Computed values

LAK with a full core hole on r²SCAN geometries gives an O atom (of a hydroxyl; neighbours Ga at 1.94 Å (which has 4 O), Zn at 2.08 Å (4 O), Zn at 2.11 Å (4 O); H at 0.986 Å; 0.99 Å from the defect) at interstitial H (charge +1; as a hydroxyl; nearest metals Zn at 2.5 Å, Ga at 2.5 Å, Zn at 2.5 Å, Ga at 2.7 Å and Zn at 3.0 Å) in low-density amorphous structure of InGaZnO<sub>4</sub> at 5.53 grams per cubic centimetre (convolved with a 1 eV broadening function, energies calibrated on the observed peak of ZnO) (remark: not checked against measurements; a learned potential made the glass) a cross-section at the top of the only O K-edge NEXAFS peak of 1.55 Mb.